Calculated properties

HSE06 predicts that V_O–2H complex near the interface of a-Al$_2$O$_3$ on a-InGa$_3$Zn$_2$O$_8$ (d$_{int}$ = 2.6 Å (in a-InGa$_3$Zn$_2$O$_8$, from interface #1)) (remark: one site in one model; includes a wider rearrangement of the stack; not checked against measurements) has an energy required to remove 2 H as free atoms, with E$_F$ at the CBM of amorphous InGa$_3$Zn$_2$O$_8$ of 5.52 eV.

rev-vdW-DF2 predicts that loss of one Br atom from adsorbed SiBrI$_2$ to the surface, forming SiI$_2$* and Br*, on Si-terminated MoSi$_2$(112) in the tetragonal phase (remark: this method missed its lab check; the surface itself rearranges) has an activation energy from the adsorbed reactant of 0.46 eV.

r2SCAN gives an In atom (neighbours O at 2.11, 2.12, 2.14, 2.19, 2.23 and 2.52 Å; nearest metal Zn at 3.21 Å; 2.56 Å from the defect) at interstitial H (charge 0; as H on metal; nearest metals Zn at 1.8 Å, Zn at 2.1 Å, In at 2.6 Å, Zn at 2.8 Å and In at 3.1 Å) in amorphous InGaZnO$_4$ cooled from the melt at 3 K/ps (remark: a learned potential made the glass; the structure isn't a minimum in HSE06; this method's Ga and In couplings were 30 to 70% too small in two measured radicals; the isotropic part lacks core polarization; this form is never the stable one in HSE06) a ¹¹⁵In Fermi contact hyperfine coupling of -74.5 MHz, a smallest-magnitude eigenvalue of the In-115 hyperfine matrix of -72.6 MHz, an intermediate-magnitude principal value of the ¹¹⁵In hyperfine tensor of -74.1 MHz and a strongest principal hyperfine coupling to the indium-115 nucleus of -76.9 MHz.

PBEsol ΔSCF on r2SCAN+rVV10 geometries predicts that an I atom (in H2ISi; bonded to Si, and to Ta of the surface) of reacted SiH2I2 (split into H2ISi (on Ta) and I (on Ta)) on clean cubic TaN(100) in a distorted geometry (adsorbed at a surface density of 0.65 × 10¹⁴ per cm²) (remark: not checked against measurements; the thin slab distorts; the surface is metastable, as it has a lower form; the slab is probably too thin, so it may be 0.4 eV off; other products may be lower) has a BE(I 3d5/2) + Φ(adsorbate-free surface) − BE(I 3d5/2, I bonded to Si in SiH$_2$I$_2$ gas) of -2.86 eV.

r2SCAN predicts that P on C's site next to interstitial C in 4H-SiC [P63mc] (4H polytype, charge +1, on the C site with 4 Si at 1.89 Å, atom: P with 1 C at 1.87 Å and 4 Si at 2.14 to 2.28 Å, part of the defect) has a P Bader charge q (ground state) of -1.27 e.

rev-vdW-DF2 predicts that dissociation of adsorbed SiCl$_3$N(CH$_3$)$_2$ into SiCl$_2$N(CH$_3$)$_2$* and Cl* on Si-terminated Mo$_3$Si(110) (remark: not checked against measurements; an adsorbed state has a lower form, perhaps behind a barrier) has a ΔE$_{rxn}$ (species adsorbed separately) of -1.16 eV.

r2SCAN predicts that an In atom (with a share of the trapped electrons; neighbours O at 2.08, 2.14, 2.19 and 2.21 Å; nearest metal In at 2.93 Å; 2.53 Å from the defect) at interstitial H (charge -1; as a hydroxyl; nearest metals Ga at 2.3 Å, In at 2.5 Å, In at 2.7 Å, In at 2.7 Å and In at 2.9 Å) in a-InGaO (In:Ga = 1:1) (remark: such values missed their lab check, which had only other elements; a learned potential made the glass; metals trap two of the electrons, and in HSE06 such forms are almost never as stable as charge +1) has a ¹¹⁵In quadrupolar coupling constant C_Q of 247 MHz and a η (EFG) of 0.17.

ωB97M-V/SMD//B3LYP-D4 with no outer waters predicts that the ligand-exchange equilibrium [MoO$_2$(OH)$_2$(H$_2$O)] + C$_2$H$_2$O$_4$ ⇌ [MoO$_2$(C$_2$O$_4$)(H$_2$O)$_2$] + H$_2$O in water (ligand, in any protonation state: oxalate) (remark: not checked against measurements, and ωB97M-V/SMD's mean absolute error on binding constants is 8.1 log units) has a log K value for the reaction at 25 °C of 1.4 and a standard Gibbs free energy change for the reaction at 25 °C of -8.1 kJ mol⁻¹.

RPBE//rev-vdW-DF2 gives Al(CH$_3$)$_3$Br* + ScBr$_2$* → Al(CH$_3$)$_2$Br* + Sc(CH$_3$)Br$_2$* on Al$_3$Sc(111) (Al/Sc termination) (remark: an adsorbate has partly split; the saddle is only one stage's, and another may be higher; DFT didn't follow the whole path) an E$_{act}$ vs. separately adsorbed reactants of 0.34 eV.

r2SCAN+rVV10 predicts that the reaction O-H* + SiMe(OMe)3 → O-SiMe(OMe)2* + MeOH (first ligand exchange) on alpha-cristobalite SiO$_2$ (101) surface, single silanol coverage 4.9 /nm² (lateral cell area of 1.63 nm²) has a Bader charge of reacting Si (TS) of 3.23 e.

r2SCAN+rVV10 predicts that an inhibitor layer of benzotriazole (bound by benzotriazole → C6H5N3*) on clean ruthenium (0001) surface (slab cell with a surface area of 1.57 nm²) (remark: this method missed its lab check on layers' densities and losses) has a number of molecules per unit area at saturation (until sites run out or further molecules gain over 2.1 eV less than the first) of 1.9 molecules per nm².

PBE0-D3(BJ)//ωB97X-D3(BJ) gives the gas-phase EI fragmentation HfClBr$_2$ + e⁻ → [HfClBr]⁺ + Br + 2e⁻ (remark: not checked against measurements) a thermodynamic threshold (T = 0 K) of 11.91 eV.

PBE0-D3(BJ)//ωB97X-D3(BJ) gives the gas-phase dissociative electron attachment e⁻ + Zr(CH2tBu)Cl3 → Zr(CH2tBu)Cl2⁻ + Cl (remark: not checked against measurements; a ground state's spin is unsure) a thermodynamic threshold (T = 0 K) of 4.07 eV.

r2SCAN+rVV10 predicts that decohesion between adjacent (0001) planes in molybdenum disulfide [P6$_3$/mmc] (2H-type stacking) (remark: this method missed its lab check; leaves out plastic flow and lattice trapping) has a Griffith fracture toughness K_Ic of 0.138 MPa m^0.5.

r2SCAN ΔSCF on r2SCAN+rVV10 geometries predicts that a C atom (in CH3; bonded to 3 H, and to Si of the surface) of reacted GaMe3 (split into C2H6Ga (on Si) and CH3 (on Si)) on (2×1)-reconstructed Si(100) surface with each dimer atom capped by one H (adsorbed at a surface density of 0.85 × 10¹⁴ per cm²) (remark: not checked against measurements; other products may be lower) has a C 1s binding energy shift with respect to C bound to 3 H and one Ga in gaseous trimethylgallium of -0.49 eV, an initial-state part of the C 1s shift (relative to C bonded to 3 H and Ga in gaseous GaMe3) of 1.34 eV and a final-state (screening) part of the C 1s shift (relative to C bonded to 3 H and Ga in gaseous GaMe3) of -1.83 eV.

PBEsol ΔSCF on r2SCAN+rVV10 geometries gives a C atom (bonded to 3 H and C; C-C 1.53 Å) of intact adsorbed Ru(EtCp)2 on bare Ir(111) (coverage 0.98 per nm²) (remark: its lab check passed, but had no case like this; partly dissociated, with a bond stretched by over 18%; at best metastable, as a reacted form is lower; the hole is probably overscreened in this small cell; a charge-transfer final state, so the main line may lie higher) a C 1s binding energy (referenced to the Fermi level, calibrated to one measured line) of 285.66 eV.